First-principles data

Crystal & Symmetry & System & Functional & DOS within ~0.2 eV of E$_{F}$ [states/eV per atom] & Spin polarization around the Fermi energy [%] & Maximum atom-resolved spin moment [μ_B] \\
\hline
Fe$_{3}$Sn & Fm$\bar{3}$m & (110)-oriented surface, film thickness 4.2 Å & r²SCAN & 0.759 & -28.46 & 2.858 \\